Calculated properties

atomic N on the Pt(111) surface, 2.1 N atoms/nm², most stable site by BEEF-vdW on rescaled rev-vdW-DF2 geometries (remark: the same calculation in rev-vdW-DF2 missed its lab check on pure metals) -> adsorption energy for NH3(g) + * → N* + 3/2 H2(g) (negative if exothermic) 1.17 eV
adsorbate layer of SiF on TaSi2(10-12) with Si termination, in-plane cell area 1.53 nm² by r2SCAN+rVV10//rev-vdW-DF2 (remark: not checked against measurements; the surface itself rearranges; at best metastable in rev-vdW-DF2) -> mean formation energy per adsorbate at 12.4 per nm², referenced to HF(g), SiH4(g) and H2(g) -1.28 eV
diamond cubic Si in Fd-3m, C on Si's site next to a vacancy of Si, net spin 0 μB at charge 0 and 1 μB at charge -1 by HSE06 + one-dimensional multiphonon theory (remark: the spin is unsure; may be a broken-symmetry spin state; from an extrapolated curve; other routes probably dominate; such values missed their lab check badly, and real capture can be far faster) -> hole trapping cross-section at 300 K, direct multiphonon mechanism, trap charge -1 before capture 4.6e-18 cm², hole trapping cross-section at 150 K, direct multiphonon mechanism, trap charge -1 before capture 9.7e-19 cm², hole trapping cross-section at 450 K, direct multiphonon mechanism, trap charge -1 before capture 2.3e-17 cm², hole capture coefficient C_p at 300 K by direct multiphonon capture, initial charge state -1 7.2e-11 cm³/s, activation energy of the hole capture cross section near 300 K for charge state -1 0.09 eV
pentatitanium trisilicide in P6_3/mcm, No. 193, substitutional W on the Si site (W_Si), rich limits from the elemental reference phases or the onset of spontaneous vacancy formation, neglecting secondary compound phases by PBEsol on r2SCAN geometries (remark: not checked against measurements) -> defect formation energy of dissolved W, Ti-rich chemical potentials, bulk W reference 1.25 eV, defect formation energy of dissolved W, Si-rich chemical potentials, bulk W reference 3.49 eV
ZrO2 (Pca2₁), stress-free, uniform polarization reversal through the tetragonal structure by r2SCAN (remark: not checked against measurements) -> switching barrier E_b 40.8 meV per formula unit
amorphous SiCN:H with a hydrogen content of 39 at.% (simulation cell Si36N22C28H54), reaction Si-C + NH3 → Si-NH2 + H-C of one molecule with one Si-C bond, attack on Si bonded to 1 N and 3 C, cleaving one typical 1.85 Å bond to C that carries 1 H and 3 Si, at 104°, 111° and 116° to that bond by PBE0-D3(BJ) on r2SCAN+rVV10 geometries (remark: not checked against measurements; the glass is a bond-switching model) -> relative energy ΔE of the reactant complex (free gas + empty glass = 0) -0.38 eV
near-interface N vacancy in Si4O5N2/Si(001), 2.1 Å into a-Si4O5N2 from interface 1, 3 Si neighbors (E_F = E_VBM of Si, μ set by N2 molecules) by HSE06 (remark: one site in one model; the defect moves or rebonds away from this site; not checked against measurements) -> formation energy of the defect with charge q = +1 2.99 eV
reaction Rh(CH2CHCH2)(CO)2(g) + 21/2 H2O2(g) → Rh(s) + 5 CO2(g) + 13 H2O(g) by rev-vdW-DF2 (remark: this method missed its lab check, putting depositions too far uphill) -> E_elec(products) − E_elec(reactants) -33.88 eV, Gibbs free energy of reaction at 200 °C and 1 bar partial pressure of each gas -37.91 eV, Gibbs free energy of reaction at 300 °C and 1 bar partial pressure of each gas -38.72 eV, Gibbs free energy of reaction at 400 °C and 1 bar partial pressure of each gas -39.50 eV
tetragonal perovskite lead titanate, substitutional W on the Ti site (W_Ti) by DD-RSH-CAM (remark: a further charge may be stable) -> maximum stable charge state, q_max 2 e, lowest charge state that is stable 0.00 e
a-InGaZnO4, O atom (bonded to 1 In, 1 Ga and 2 Zn; to 1 In and 2 Zn without the defect; 3.94 Å from the defect) at interstitial H (charge -1; as a hydroxyl; nearest metals Ga at 2.5 Å, Ga at 2.5 Å, Ga at 2.8 Å, Ga at 2.9 Å and In at 3.0 Å) by LAK on r2SCAN geometries (remark: such values missed their lab check; a learned potential made the glass; metals trap two of the electrons, and in HSE06 such forms are almost never as stable as charge +1; includes a lasting rearrangement of the glass) -> C_Q (e²qQ/h) of ¹⁷O -3.44 MHz
the reaction TiH(NH2)F* → Ti(NH2)F* + H* on N/Ti-terminated TiN(100) by harmonic transition-state theory on rev-vdW-DF2 (remark: this method missed its lab check on barriers) -> 200 °C forward rate constant, log10(k/s⁻¹) 1.2, 300 °C forward rate constant, log10(k/s⁻¹) 3.3, 400 °C forward rate constant, log10(k/s⁻¹) 4.8, log₁₀(k_−1/s⁻¹), reverse step, per site with θ = 1 for each reacting adsorbate, T = 300 °C 10.1
clean (001) face of TiSi2 in the C54 structure, Cl atom (bonded to Zr, and to Ti of the surface; Cl-Zr 2.51 Å, Cl-surface Ti 2.45 Å; one of 2 alike) of intact adsorbed ZrCl4, adsorbate coverage of 0.64 per nm² by PBEsol ΔSCF on r2SCAN+rVV10 geometries (remark: its lab check passed, but had no case like this; the thin slab distorts; the surface is metastable, as it has a lower form; partly dissociated, with a bond stretched by over 18%) -> binding energy of the Cl 2p3/2 photoemission line (zero at the Fermi level, calibrated using one measured line) 199.22 eV
hafnium oxide in P4_2/nmc, No. 137, substitutional Br on the O site (Br_O) by HSE06 (remark: this charge state isn't settled) -> minimum Br–O interatomic distance in charge state +3 1.82 Å, Br dopant offset from the lattice site at q = +3 0.35 Å, minimum Br–Hf interatomic distance in charge state +1 2.49 Å, Br dopant offset from the lattice site at q = +1 0.43 Å, minimum Br–Hf interatomic distance in charge state -1 2.53 Å, Br dopant offset from the lattice site at q = -1 0.41 Å
gas-phase dissociative electron attachment e⁻ + CF2=CFCH=CH2 → CH2CHCFCF⁻ + F, parent molecule: 1,1,2-trifluoro-1,3-butadiene by ωB97M-V//ωB97X-D3(BJ) (remark: not checked against measurements) -> thermodynamic threshold (T = 0 K) 3.17 eV
B-doped silica glass with B/Si = 4/15 (simulated as Si30B8O72), reaction B-O + NH3 → B-NH2 + H-O of one molecule with one B-O bond, for one 1.36 Å B–O bond chosen for a low-energy transition state, attacked B bonded to 3 O, leaving O bonded to 1 B and 1 Si with a bond angle of 141° by r2SCAN+rVV10 (remark: not checked against measurements; the glass is a bond-switching model) -> relative energy ΔE of the reactant complex (free gas + empty glass = 0) -1.06 eV
the gas-phase ion-pair formation e⁻ + TiOI2 → TiOI⁺ + I⁻ + e⁻ by PBE0-D3(BJ)//ωB97X-D3(BJ) (remark: not checked against measurements) -> thermodynamic threshold (T = 0 K) 7.97 eV
reaction MoO2(acac)2(g) + 2 SiH4(g) → Mo(s) + 2 Hacac(g) + 2 SiO(g) + 3 H2(g), Hacac: acetylacetone (enol), acac: acetylacetonate by r2SCAN+rVV10//rev-vdW-DF2 (remark: this method missed its lab check, putting depositions too far uphill) -> E_elec(products) − E_elec(reactants) 3.78 eV, Gibbs free energy of reaction at 200 °C and 1 bar partial pressure of each gas 0.99 eV, Gibbs free energy of reaction at 300 °C and 1 bar partial pressure of each gas 0.43 eV, Gibbs free energy of reaction at 400 °C and 1 bar partial pressure of each gas -0.13 eV
unsupported (110) nanosheet of 10 cation layers taken from cubic rock-salt MgO (Fm-3m), 2×2 supercell, 2 HCl adsorbed on each surface per 50 Å² cell by r2SCAN on r2SCAN+rVV10 geometries (remark: not checked against measurements) -> surface energy per unit area (mean of both faces, relative to the crystal and free HCl at 0 K) 0.6 J/m², energy relative to the bulk rock salt (Fm-3m) phase and free HCl at 0 K 88.6 meV per cation, adsorption energy per HCl relative to the bare film (negative if favorable) -3.011 eV
the aqueous cleavage of the Si-O bond of Si(OSiH3)F2-OSiH3 (a cluster model of SiO2) by HF with H3O⁺, 3 further explicit waters, etchant at 1 mol/L, its parts already together, associative path by B3LYP-D4/C-PCM (remark: this method missed its lab check) -> Gibbs free energy rise ΔG (25 °C, between the two barrier-defining points of ωB97M-V) 61.2 kJ mol⁻¹
titanium iridium germanide TiIrGe in Pnma, No. 62, r²SCAN geometry, b < a < c setting by HSE06 + Boltzmann transport with a constant relaxation time (remark: the same calculation in r2SCAN missed its lab check on Hall coefficients for a constant mean free path) -> weak-field ordinary Hall coefficient at 295 K with the magnetic field along the a axis -0.879 ×10⁻¹⁰ m³/C, 295 K ordinary Hall coeff. (low field, B along b, − for electrons, + for holes) 1.05 ×10⁻¹⁰ m³/C, low-field ordinary R_H (295 K, H ∥ c) -1.19 ×10⁻¹⁰ m³/C, orientation-averaged normal Hall coefficient at 295 K (low field, negative for n-type conduction) -0.342 ×10⁻¹⁰ m³/C
one gallium atom on an unsupported 1H-MoS2 monolayer with two neighbouring sulfur vacancies on the upper side by rev-vdW-DF2 on r2SCAN+rVV10 geometries (remark: not checked against measurements) -> penetration barrier from above, relative to the landing site 3.69 eV, energy barrier for penetration through the sheet from below, measured from the landing site 3.44 eV
gas-phase dissociative electron attachment e⁻ + acnac → CH3CCHC(O)CH3⁻ + NMe, parent molecule: the neutral radical of the 4-methylamino-3-penten-2-onato ligand by ωB97M-V//ωB97X-D3(BJ) (remark: not checked against measurements) -> thermodynamic threshold (T = 0 K) 2.57 eV
Al-Ca compound Al4Ca in I4/mmm, No. 139, r2SCAN-optimized geometry by r2SCAN -> a-axis ρ₀λ figure of merit in the constant-mean-free-path approximation 15.5 ×10⁻¹⁶ Ω m², c-axis ρ₀λ figure of merit in the constant-mean-free-path approximation 37.1 ×10⁻¹⁶ Ω m², product of bulk resistivity and electron mean free path ρ_0λ (constant λ, conductivity averaged over directions) 19.2 ×10⁻¹⁶ Ω m²
2H-aluminum nitride, C-vacancy pair (C_N–Vac_N), charge -1, spin 1/2, about Cs symmetry, nucleus: Al with 2 N at 1.90 Å and 1 C at 1.92 Å, 3.15 Å from the atom with the most spin by r2SCAN on HSE06 geometries (remark: the isotropic part lacks core polarization) -> isotropic component of the aluminum-27 hyperfine interaction 186 MHz, axial part b of the aluminum-27 hyperfine interaction (A∥ = A_iso + 2b) 12.5 MHz